Relaxed structures from a DFT study of O on Ge's site at the coherent twin boundary on (111) in Ge (Fd-3m)

They can include metastable forms and reference structures, such as a clean host or a free molecule. Learned potentials proposed many of the starting structures, and made any amorphous part.

A guest at one site (Ge239O), relaxed in r2SCAN:
240
Lattice="12.042 -6.9525 0 0 13.9049 0 0 0 32.7976" pbc="T T T"
Ge 10.037 -3.497 -0.002
Ge 4.015 -0.015 0
Ge 10.036 3.456 -0.001
Ge 0.007 6.931 0.008
Ge 4.015 6.933 0.001
Ge 8.022 6.931 0.008
Ge 2.051 3.436 0.079
Ge 5.98 3.436 0.077
Ge 8.026 -0.019 2.449
Ge 2.002 10.383 2.443
Ge 6.028 10.382 2.442
Ge 0.003 13.887 2.448
Ge 10.028 -3.493 2.45
Ge 4.015 -0.066 2.46
Ge 10.044 3.46 2.451
Ge 0.009 6.922 2.463
Ge 4.014 6.92 2.456
Ge 8.019 6.922 2.463
Ge 2.051 3.432 2.579
Ge 5.981 3.432 2.577
Ge 6.03 -1.21 3.246
Ge 2.001 12.696 3.248
Ge 12.035 -4.649 3.262
Ge 10.033 -1.173 3.263
Ge 8.039 2.304 3.262
Ge 12.039 2.291 3.276
Ge 2.016 5.782 3.319
Ge 6.013 5.782 3.319
Ge 10.039 5.78 3.264
Ge 4.016 9.239 3.266
Ge 8.035 9.243 3.275
Ge 4.019 2.158 3.512
O 4.024 1.559 5.421
Ge 8.066 -4.612 5.726
Ge 2.031 -1.166 5.69
Ge 5.999 -1.173 5.688
Ge 10.042 -1.14 5.713
Ge 12.008 2.342 5.727
Ge 0.117 2.356 5.7
Ge 7.916 2.356 5.7
Ge 10.029 5.815 5.713
Ge 4.016 9.253 5.719
Ge 2.08 5.804 5.768
Ge 5.945 5.801 5.768
Ge 2.247 1.191 6.39
Ge 5.786 1.185 6.385
Ge 10.114 -5.77 6.538
Ge 8.034 -2.281 6.539
Ge 9.96 1.18 6.536
Ge 4.011 4.456 6.502
Ge 0.034 4.681 6.525
Ge 7.994 4.682 6.525
Ge 12.036 4.674 6.538
Ge 1.987 8.124 6.55
Ge 6.045 8.124 6.549
Ge 4.014 11.564 6.521
Ge 2.092 1.224 8.923
Ge 5.932 1.224 8.921
Ge 10.048 -5.764 9.008
Ge 4.014 -2.311 8.995
Ge 8.023 -2.273 9.01
Ge 10.021 1.189 9.007
Ge 0 4.669 9.001
Ge 4.013 4.719 8.96
Ge 8.026 4.669 9
Ge 1.999 8.138 9.019
Ge 6.028 8.139 9.018
Ge 0.004 11.632 9.009
Ge 8.032 -4.598 9.827
Ge 2.027 -1.105 9.786
Ge 5.999 -1.104 9.786
Ge 10.035 -1.128 9.83
Ge 0.035 2.339 9.777
Ge 7.988 2.339 9.775
Ge 12.034 2.355 9.826
Ge 2.003 5.821 9.838
Ge 6.021 5.821 9.837
Ge 10.032 5.824 9.83
Ge 4.012 9.286 9.836
Ge 4.011 2.424 9.86
Ge 8.004 2.336 12.249
Ge 8.034 -4.607 12.282
Ge 2.013 -1.118 12.256
Ge 6.015 -1.118 12.256
Ge 10.036 -1.132 12.283
Ge 0.024 2.336 12.251
Ge 4.014 2.349 12.307
Ge 12.036 2.346 12.281
Ge 2.004 5.82 12.29
Ge 6.023 5.82 12.289
Ge 10.034 5.82 12.283
Ge 4.014 9.294 12.287
Ge 10.051 -3.457 13.084
Ge 6.022 -3.441 13.086
Ge 0.004 0.025 13.09
Ge 4.013 0.028 13.103
Ge 8.022 0.025 13.09
Ge 12.04 0.028 13.106
Ge 2.005 3.504 13.112
Ge 6.021 3.504 13.111
Ge 10.017 3.495 13.083
Ge 4.013 6.976 13.106
Ge 8.028 6.98 13.106
Ge 2.005 10.463 13.086
Ge 10.044 -3.46 15.549
Ge 10.026 3.493 15.548
Ge 2.006 10.454 15.55
Ge 6.022 -3.451 15.55
Ge 0.002 0.02 15.553
Ge 4.014 0.019 15.562
Ge 8.025 0.02 15.553
Ge 12.04 0.022 15.564
Ge 2.004 3.496 15.568
Ge 6.024 3.496 15.567
Ge 4.014 6.973 15.563
Ge 8.03 6.974 15.564
Ge 10.038 -5.775 16.379
Ge 4.013 -2.299 16.38
Ge 8.032 -2.301 16.37
Ge 12.041 -2.297 16.385
Ge 2.006 1.176 16.382
Ge 6.02 1.176 16.382
Ge 10.03 1.178 16.379
Ge 4.013 4.653 16.383
Ge 8.028 4.655 16.385
Ge 12.036 4.652 16.37
Ge 2.006 8.134 16.377
Ge 6.021 8.134 16.377
Ge 10.037 -5.781 18.839
Ge 4.014 -2.306 18.841
Ge 8.03 -2.306 18.833
Ge 12.041 -2.305 18.844
Ge 2.007 1.17 18.841
Ge 6.021 1.17 18.841
Ge 10.033 1.171 18.839
Ge 4.014 4.647 18.841
Ge 8.029 4.648 18.844
Ge 12.039 4.646 18.833
Ge 2.006 8.126 18.838
Ge 6.021 8.126 18.838
Ge 8.029 -4.624 19.659
Ge 2.004 -1.15 19.658
Ge 6.022 -1.149 19.658
Ge 10.033 -1.147 19.661
Ge 0 2.328 19.663
Ge 4.013 2.327 19.66
Ge 8.027 2.328 19.663
Ge 12.04 2.329 19.659
Ge 2.006 5.806 19.659
Ge 6.02 5.806 19.659
Ge 10.036 5.805 19.661
Ge 4.013 9.281 19.661
Ge 8.029 -4.63 22.117
Ge 2.005 -1.155 22.117
Ge 6.024 -1.155 22.117
Ge 10.035 -1.154 22.118
Ge 0 2.321 22.12
Ge 4.014 2.321 22.117
Ge 8.029 2.321 22.12
Ge 2.008 5.799 22.117
Ge 6.021 5.799 22.117
Ge 10.036 5.799 22.118
Ge 0 9.275 22.117
Ge 4.015 9.274 22.119
Ge 12.04 -6.95 22.948
Ge 6.021 -3.473 22.942
Ge 10.035 -3.473 22.942
Ge 4.014 0.002 22.939
Ge 8.029 0.002 22.948
Ge 2.007 3.479 22.941
Ge 6.021 3.479 22.941
Ge 10.034 3.48 22.942
Ge 0 6.955 22.942
Ge 4.014 6.955 22.944
Ge 8.028 6.955 22.942
Ge 2.006 10.432 22.941
Ge 10.036 -3.481 25.423
Ge 4.014 -0.005 25.42
Ge 8.032 -0.007 25.431
Ge 2.007 3.47 25.421
Ge 6.021 3.47 25.421
Ge 10.034 3.471 25.423
Ge 0.001 6.947 25.423
Ge 4.014 6.946 25.425
Ge 8.026 6.947 25.423
Ge 12.038 6.946 25.431
Ge 2.007 10.425 25.422
Ge 6.021 10.425 25.422
Ge 6.021 -1.163 26.248
Ge 0.001 2.313 26.249
Ge 4.015 2.312 26.244
Ge 8.029 2.313 26.249
Ge 2.008 5.785 26.248
Ge 6.022 5.785 26.248
Ge 0.001 9.264 26.244
Ge 4.015 9.266 26.245
Ge 8.029 9.264 26.244
Ge 2.008 12.742 26.248
Ge 10.043 -1.168 26.256
Ge 10.029 5.785 26.256
Ge 6.021 -1.169 28.706
Ge 10.047 -1.177 28.717
Ge 0 2.304 28.707
Ge 4.014 2.305 28.701
Ge 8.028 2.304 28.707
Ge 2.009 5.776 28.707
Ge 6.019 5.776 28.707
Ge 10.023 5.775 28.717
Ge 0 9.257 28.699
Ge 4.014 9.258 28.701
Ge 8.027 9.257 28.699
Ge 2.007 12.736 28.706
Ge 8.03 -2.331 29.518
Ge 10.039 1.144 29.522
Ge 2.009 1.15 29.526
Ge 6.02 1.15 29.526
Ge 4.015 4.616 29.53
Ge 2.008 8.096 29.516
Ge 6.022 8.096 29.516
Ge 10.033 8.097 29.522
Ge -0.001 11.574 29.518
Ge 4.015 11.576 29.524
Ge 0.016 4.612 29.552
Ge 8.013 4.612 29.552
Ge 8.031 -2.336 31.973
Ge 2.01 1.143 31.989
Ge 6.019 1.143 31.988
Ge 10.04 1.136 31.98
Ge 0.028 4.6 32.024
Ge 4.015 4.612 31.995
Ge 8.002 4.6 32.024
Ge 12.04 4.617 31.973
Ge 2.009 8.086 31.972
Ge 6.02 8.086 31.971
Ge 10.03 8.089 31.98
Ge 4.015 11.565 31.984
Ge 8.03 -0.018 32.792
Ge 2.004 10.402 32.787
Ge 6.027 10.402 32.787
Ge 0 13.887 32.792

A guest at one site (Ge239O), relaxed in r2SCAN:
240
Lattice="12.042 -6.9525 0 0 13.9049 0 0 0 32.7976" pbc="T T T"
Ge 10.044 -3.511 -0.001
Ge 8.019 -0.019 -0.002
Ge 10.028 3.439 -0.001
Ge 8.024 6.913 -0.003
Ge 0.01 13.886 -0.001
Ge 4.015 -0.083 0.068
Ge 2.102 3.4 0.082
Ge 5.93 3.4 0.081
Ge 6.042 -3.487 2.436
Ge 10.109 -3.496 2.448
Ge 12.038 -0.024 2.446
Ge 9.959 3.454 2.448
Ge 8.035 6.926 2.447
Ge 1.985 10.418 2.437
Ge 7.992 -0.042 2.454
Ge 4.018 0.217 2.51
Ge 4.015 6.975 2.452
Ge 0.037 13.863 2.454
Ge 2.245 3.46 2.602
Ge 5.782 3.456 2.599
Ge 2.088 -1.161 3.203
Ge 5.945 -1.164 3.204
Ge 8.062 -4.651 3.262
Ge 10.03 -1.172 3.259
Ge 0.115 2.282 3.281
Ge 7.912 2.282 3.282
Ge 12.008 2.302 3.263
Ge 2.031 5.817 3.29
Ge 5.998 5.813 3.289
Ge 10.042 5.779 3.26
Ge 4.014 9.285 3.255
O 4.009 3.12 3.57
Ge 4.011 2.481 5.473
Ge 8.033 -4.605 5.712
Ge 12.03 -4.618 5.718
Ge 2.013 -1.149 5.654
Ge 6.016 -1.15 5.654
Ge 10.039 -1.142 5.71
Ge 8.038 2.335 5.718
Ge 12.036 2.348 5.714
Ge 1.999 5.849 5.732
Ge 6.029 5.849 5.731
Ge 10.031 5.81 5.71
Ge 4.014 9.3 5.709
Ge 2.046 1.201 6.399
Ge 5.982 1.201 6.399
Ge 10.028 -5.779 6.535
Ge 4.015 -2.285 6.52
Ge 8.024 -2.281 6.523
Ge 10.043 1.174 6.536
Ge 0.004 4.658 6.533
Ge 4.015 4.707 6.524
Ge 8.026 4.658 6.533
Ge 2.003 8.161 6.544
Ge 6.026 8.16 6.543
Ge 0.007 11.624 6.523
Ge 2.046 1.198 8.924
Ge 5.983 1.198 8.924
Ge 10.037 -5.774 9.008
Ge 4.014 -2.301 8.995
Ge 8.024 -2.291 9
Ge 12.04 -2.296 9.008
Ge 10.034 1.179 9.009
Ge 4.014 4.653 9.004
Ge 8.031 4.657 9.008
Ge 2.005 8.138 9.017
Ge 6.023 8.138 9.017
Ge 0.004 11.614 9
Ge 8.031 -4.609 9.832
Ge 2.014 -1.12 9.794
Ge 6.013 -1.121 9.794
Ge 10.032 -1.139 9.829
Ge 0.02 2.328 9.794
Ge 4.013 2.343 9.824
Ge 8.006 2.328 9.794
Ge 12.038 2.344 9.832
Ge 2.006 5.816 9.826
Ge 6.021 5.816 9.826
Ge 10.037 5.813 9.829
Ge 4.013 9.293 9.835
Ge 8.031 -4.617 12.285
Ge 2.009 -1.131 12.26
Ge 6.021 -1.131 12.26
Ge 10.036 -1.144 12.283
Ge 0.013 2.325 12.26
Ge 4.015 2.332 12.283
Ge 8.017 2.325 12.26
Ge 2.01 5.809 12.282
Ge 6.02 5.809 12.282
Ge 10.036 5.808 12.283
Ge -0.001 9.288 12.285
Ge 4.015 9.288 12.286
Ge 6.022 -3.452 13.092
Ge 10.045 -3.467 13.091
Ge 0.002 0.013 13.097
Ge 4.014 0.014 13.097
Ge 8.026 0.013 13.097
Ge 2.007 3.49 13.098
Ge 6.021 3.49 13.098
Ge 10.025 3.486 13.091
Ge 0.001 6.967 13.1
Ge 4.014 6.968 13.104
Ge 8.028 6.967 13.1
Ge 2.006 10.453 13.092
Ge 6.022 -3.464 15.554
Ge 10.041 -3.472 15.553
Ge 0.002 0.006 15.557
Ge 4.014 0.006 15.558
Ge 8.027 0.006 15.557
Ge 2.007 3.482 15.559
Ge 6.022 3.482 15.559
Ge 10.03 3.48 15.553
Ge 0.001 6.959 15.56
Ge 4.014 6.96 15.562
Ge 8.028 6.959 15.56
Ge 2.007 10.441 15.554
Ge 10.036 -5.789 16.378
Ge 4.014 -2.311 16.382
Ge 8.031 -2.314 16.375
Ge 2.007 1.163 16.38
Ge 6.02 1.163 16.38
Ge 10.034 1.163 16.378
Ge 0.001 4.639 16.381
Ge 4.014 4.639 16.379
Ge 8.027 4.639 16.381
Ge 12.038 4.639 16.375
Ge 2.006 8.12 16.377
Ge 6.021 8.12 16.377
Ge 8.03 -2.321 18.836
Ge 2.007 1.156 18.84
Ge 6.021 1.156 18.84
Ge 10.035 1.156 18.839
Ge 0 4.631 18.841
Ge 4.014 4.632 18.839
Ge 8.028 4.631 18.841
Ge 12.041 4.632 18.836
Ge 2.007 8.111 18.838
Ge 6.022 8.111 18.838
Ge 10.035 8.108 18.839
Ge 4.014 11.586 18.842
Ge 6.023 -1.163 19.66
Ge 10.034 -1.163 19.659
Ge -0.001 2.312 19.661
Ge 4.013 2.313 19.66
Ge 8.028 2.312 19.661
Ge 12.04 2.314 19.66
Ge 2.006 5.79 19.657
Ge 6.021 5.79 19.657
Ge 10.035 5.789 19.659
Ge 4.013 9.266 19.661
Ge 8.028 9.266 19.66
Ge 2.004 12.742 19.66
Ge 6.024 -1.169 22.119
Ge 10.036 -1.17 22.117
Ge 0 2.304 22.119
Ge 4.015 2.305 22.117
Ge 8.029 2.303 22.119
Ge 2.007 5.782 22.115
Ge 6.022 5.782 22.114
Ge 10.035 5.782 22.117
Ge 0 9.259 22.118
Ge 4.015 9.258 22.118
Ge 8.03 9.259 22.118
Ge 2.005 12.735 22.119
Ge 10.036 -3.488 22.943
Ge 4.014 -0.014 22.941
Ge 8.031 -0.015 22.95
Ge 2.006 3.462 22.939
Ge 6.021 3.462 22.939
Ge 10.033 3.464 22.943
Ge 0 6.94 22.94
Ge 4.014 6.937 22.939
Ge 8.028 6.94 22.94
Ge 2.006 10.416 22.941
Ge 6.021 10.416 22.941
Ge 12.038 6.938 22.95
Ge 10.037 -3.498 25.424
Ge 4.014 -0.022 25.422
Ge 8.035 -0.025 25.435
Ge 2.006 3.452 25.419
Ge 6.022 3.452 25.419
Ge 10.033 3.454 25.424
Ge 0.001 6.932 25.421
Ge 4.014 6.927 25.419
Ge 8.027 6.931 25.421
Ge 12.035 6.927 25.435
Ge 2.007 10.409 25.421
Ge 6.021 10.408 25.421
Ge 6.023 -1.18 26.249
Ge 4.015 2.296 26.243
Ge 2.006 5.769 26.243
Ge 6.024 5.769 26.242
Ge 0.001 9.249 26.244
Ge 4.015 9.245 26.238
Ge 8.029 9.249 26.244
Ge 2.007 12.725 26.25
Ge 10.048 -1.186 26.262
Ge 0.002 2.295 26.251
Ge 8.028 2.295 26.251
Ge 10.024 5.766 26.261
Ge 6.02 -1.186 28.706
Ge 10.055 -1.198 28.727
Ge 0.005 2.283 28.71
Ge 4.014 2.287 28.699
Ge 8.023 2.283 28.709
Ge 12.041 2.291 28.7
Ge 2.006 5.762 28.699
Ge 6.021 5.762 28.699
Ge 10.015 5.755 28.727
Ge 4.014 9.239 28.691
Ge 8.029 9.243 28.7
Ge 2.007 12.719 28.707
Ge 8.033 -2.345 29.522
Ge 2.013 1.131 29.532
Ge 6.017 1.131 29.531
Ge 10.038 1.128 29.521
Ge 4.014 4.606 29.509
Ge 12.037 4.607 29.523
Ge 2.008 8.081 29.511
Ge 6.022 8.081 29.511
Ge 10.033 8.08 29.521
Ge 4.014 11.552 29.518
Ge 0.029 4.588 29.563
Ge 8 4.588 29.563
Ge 8.034 -2.34 31.98
Ge 2.048 1.1 31.992
Ge 5.981 1.1 31.99
Ge 10.033 1.12 31.977
Ge 0.049 4.57 32.049
Ge 4.015 4.617 31.965
Ge 7.982 4.57 32.048
Ge 12.036 4.612 31.98
Ge 2.003 8.079 31.966
Ge 6.025 8.078 31.967
Ge 10.037 8.073 31.977
Ge 4.014 11.542 31.972
Ge 0.007 6.914 32.794
Ge 4.015 6.934 32.791
Ge 2.001 10.392 32.784
Ge 6.028 10.393 32.784

A guest at one site (Ge239O), relaxed in r2SCAN:
240
Lattice="12.042 -6.9525 0 0 13.9049 0 0 0 32.7976" pbc="T T T"
Ge 10.042 -3.488 0.05
Ge 2.001 3.464 0.05
Ge 0.004 13.74 0.239
O 0.008 13.098 2.146
Ge 6.028 -3.463 2.446
Ge 3.901 0.035 2.425
Ge 7.996 0.017 2.448
Ge 6.014 3.492 2.446
Ge 10.058 3.457 2.418
Ge 4.049 6.968 2.447
Ge 8.146 6.988 2.426
Ge 1.986 10.403 2.416
Ge 10.115 -3.47 2.502
Ge 1.924 3.478 2.503
Ge 0.002 6.936 2.451
Ge 10.274 5.812 3.111
Ge 1.773 12.759 3.107
Ge 12.038 -4.854 3.196
Ge 8.067 -4.593 3.251
Ge 5.948 -1.138 3.258
Ge 10.016 -1.149 3.271
Ge 8.022 2.345 3.259
Ge 3.976 2.36 3.251
Ge 2.03 5.803 3.271
Ge 6.098 5.817 3.259
Ge 0 9.246 3.254
Ge 4.02 9.294 3.26
Ge 1.913 -1.083 5.623
Ge -0.001 2.402 5.637
Ge 10.126 5.87 5.626
Ge 8.039 -4.617 5.704
Ge 6.014 -1.122 5.706
Ge 10.029 -1.124 5.719
Ge 4.003 2.336 5.703
Ge 8.033 2.358 5.707
Ge 2.013 5.829 5.719
Ge 6.028 5.832 5.705
Ge 0 9.287 5.709
Ge 4.008 9.31 5.708
Ge 10.077 -5.735 6.516
Ge 3.967 -2.251 6.456
Ge 8.023 -2.297 6.526
Ge 1.967 1.217 6.514
Ge 6.019 1.2 6.527
Ge 10.031 1.191 6.537
Ge 0.002 4.681 6.537
Ge 4.021 4.656 6.526
Ge 8.074 4.701 6.457
Ge 2.012 8.143 6.537
Ge 6.024 8.153 6.528
Ge 0 11.603 6.541
Ge 10.042 -5.766 8.997
Ge 3.988 -2.272 8.962
Ge 8.023 -2.291 9.005
Ge 2 1.186 8.995
Ge 6.024 1.191 9.004
Ge 10.035 1.187 9.012
Ge 0.001 4.671 9.012
Ge 4.02 4.662 9.005
Ge 8.054 4.68 8.963
Ge 2.008 8.139 9.013
Ge 6.019 8.144 9.004
Ge 0 11.615 9.017
Ge 8.031 -4.611 9.823
Ge 2.001 -1.125 9.832
Ge 6.008 -1.133 9.811
Ge 10.03 -1.132 9.834
Ge 4.01 2.341 9.823
Ge 0 2.35 9.828
Ge 8.03 2.361 9.813
Ge 2.011 5.821 9.834
Ge 6.033 5.819 9.811
Ge 10.04 5.827 9.833
Ge -0.001 9.295 9.835
Ge 4.011 9.314 9.813
Ge 8.031 -4.613 12.281
Ge 2.007 -1.135 12.289
Ge 6.015 -1.138 12.273
Ge 10.033 -1.136 12.288
Ge 0.001 2.343 12.284
Ge 4.013 2.339 12.281
Ge 8.028 2.349 12.275
Ge 2.011 5.817 12.288
Ge 6.029 5.815 12.273
Ge 10.037 5.817 12.289
Ge 0.001 9.292 12.29
Ge 4.015 9.302 12.274
Ge 6.023 -3.454 13.101
Ge 10.035 -3.455 13.106
Ge 0 0.024 13.106
Ge 4.014 0.022 13.105
Ge 8.022 0.026 13.093
Ge 2.008 3.497 13.106
Ge 6.019 3.498 13.101
Ge 10.035 3.498 13.107
Ge 0 6.973 13.106
Ge 4.02 6.979 13.093
Ge 8.029 6.974 13.105
Ge 2.007 10.451 13.106
Ge 6.022 -3.461 15.562
Ge 10.035 -3.461 15.565
Ge 0.001 0.015 15.565
Ge 4.015 0.015 15.565
Ge 8.025 0.017 15.557
Ge 2.008 3.491 15.565
Ge 6.021 3.491 15.562
Ge 10.035 3.491 15.566
Ge 0.001 6.967 15.566
Ge 4.018 6.97 15.557
Ge 8.028 6.967 15.565
Ge 2.008 10.443 15.566
Ge 10.035 -5.78 16.386
Ge 4.015 -2.304 16.385
Ge 8.027 -2.301 16.383
Ge 2.007 1.172 16.386
Ge 6.02 1.173 16.386
Ge 10.033 1.171 16.385
Ge 0 4.648 16.385
Ge 8.027 4.648 16.385
Ge 4.015 4.651 16.382
Ge 2.009 8.124 16.384
Ge 6.021 8.126 16.386
Ge 0 11.601 16.385
Ge 10.035 -5.788 18.845
Ge 4.015 -2.312 18.846
Ge 8.027 -2.31 18.844
Ge 2.007 1.164 18.845
Ge 6.022 1.164 18.847
Ge 10.033 1.164 18.846
Ge 0 4.641 18.845
Ge 4.015 4.642 18.844
Ge 8.028 4.641 18.846
Ge 2.009 8.116 18.846
Ge 6.021 8.117 18.847
Ge 0 11.594 18.845
Ge 8.028 -4.63 19.664
Ge 2.007 -1.154 19.666
Ge 6.02 -1.155 19.669
Ge 10.035 -1.156 19.666
Ge 0 2.322 19.665
Ge 4.013 2.323 19.664
Ge 8.026 2.323 19.669
Ge 2.007 5.797 19.666
Ge 6.021 5.797 19.669
Ge 10.034 5.798 19.665
Ge -0.001 9.274 19.664
Ge 4.015 9.276 19.669
Ge 6.022 -1.164 22.127
Ge 10.036 -1.164 22.124
Ge 0.001 2.314 22.122
Ge 4.013 2.313 22.122
Ge 8.026 2.316 22.128
Ge 2.008 5.789 22.124
Ge 6.022 5.788 22.127
Ge 10.035 5.791 22.123
Ge 0.001 9.268 22.122
Ge 4.017 9.269 22.128
Ge 8.03 9.266 22.122
Ge 2.008 12.744 22.123
Ge 10.036 -3.484 22.949
Ge 4.014 -0.004 22.949
Ge 8.028 -0.005 22.946
Ge 2.006 3.468 22.949
Ge 10.035 3.473 22.948
Ge 0 6.949 22.945
Ge 4.013 6.948 22.946
Ge 8.028 6.948 22.949
Ge 2.007 10.426 22.948
Ge 0 13.9 22.945
Ge 6.015 3.469 22.957
Ge 6.027 10.421 22.957
Ge 10.037 -3.494 25.431
Ge 4.014 -0.015 25.431
Ge 8.029 -0.014 25.424
Ge 2.005 3.458 25.431
Ge 6.009 3.457 25.442
Ge 10.035 3.467 25.43
Ge 0 6.939 25.425
Ge 4.013 6.938 25.424
Ge 8.028 6.938 25.431
Ge 2.007 10.419 25.43
Ge 6.033 10.409 25.442
Ge 0 13.892 25.426
Ge 10.036 -1.175 26.245
Ge 8.027 2.303 26.246
Ge 2.008 5.778 26.245
Ge 4.017 9.256 26.246
Ge 6.025 -1.174 26.251
Ge 0.001 2.299 26.26
Ge 3.999 2.293 26.279
Ge 6.019 5.779 26.251
Ge 10.038 5.785 26.255
Ge 8.045 9.246 26.279
Ge 0.001 9.259 26.251
Ge 2.006 12.737 26.255
Ge 6.026 -1.183 28.706
Ge 10.037 -1.186 28.698
Ge 0 2.294 28.721
Ge 3.987 2.28 28.749
Ge 8.026 2.297 28.699
Ge 2.005 5.766 28.697
Ge 6.016 5.769 28.706
Ge 10.037 5.776 28.715
Ge 0 9.245 28.708
Ge 4.017 9.249 28.699
Ge 8.055 9.233 28.749
Ge 2.005 12.728 28.715
Ge 8.035 -2.342 29.529
Ge 6.021 1.137 29.521
Ge 10.032 1.13 29.511
Ge 0.001 4.614 29.527
Ge 4.008 4.611 29.529
Ge 8.028 4.614 29.518
Ge 2.012 8.083 29.51
Ge 6.023 8.089 29.521
Ge 0.001 11.57 29.523
Ge 4.016 11.566 29.518
Ge 1.965 1.117 29.602
Ge 10.08 8.069 29.603
Ge 8.037 -2.352 31.984
Ge 6.03 1.141 31.973
Ge 10.031 1.109 31.963
Ge 0 4.599 31.982
Ge 4.005 4.6 31.984
Ge 8.03 4.613 31.972
Ge 2.012 8.06 31.963
Ge 6.014 8.093 31.973
Ge 0 11.516 31.984
Ge 4.012 11.565 31.972
Ge 1.968 1.115 32.104
Ge 10.077 8.067 32.105
Ge 4.026 -0.018 32.784
Ge 8.025 -0.03 32.794
Ge 10.028 3.421 32.771
Ge 6.024 3.46 32.79
Ge 0.001 6.92 32.791
Ge 4.02 6.922 32.793
Ge 8.02 6.935 32.784
Ge 2.015 10.372 32.769
Ge 6.02 10.411 32.79
